DFT results

formula	system	method	remark	result
hydroxyl-terminated β-Ga$_{2}$O$_{3}$(010), 5.8 terminal OH and 5.8 bridging OH per nm²	reaction O-H* + Ti(OiPr)4 → O-Ti(OiPr)3* + iPrOH (first ligand exchange), 1.37 nm² surface cell	r2SCAN+rVV10	crowded by its periodic images	TS distance between the H and O atoms that become bonded 1.34 Å; TS distance between the Ti and O atoms that become bonded 2.14 Å; transition-state interatomic distance of the O–H bond broken in the reaction 1.13 Å; transition-state interatomic distance of the Ti–O bond broken in the reaction 2.11 Å; lower limit of the transition-state imaginary frequency 222 cm-1
hydroxylated HfO$_{2}$ (monoclinic) (-111), 2.3 terminal + 2.3 bridging OH/nm^2	reaction O-H* + Cu(acac)2 → O-Cu(acac)* + Hacac (first ligand exchange), 1.31 nm² surface cell	r2SCAN+rVV10	crowded by its periodic images	TS distance between the H and O atoms that become bonded 0.99 Å; TS distance between the Cu and O atoms that become bonded 1.89 Å; transition-state interatomic distance of the O–H bond broken in the reaction 2.04 Å; TS bond length of the shorter of the two Cu–O bonds that are cleaved 1.98 Å; TS bond length of the longer of the two Cu–O bonds that are cleaved 3.76 Å; lower limit of the transition-state imaginary frequency 55 cm-1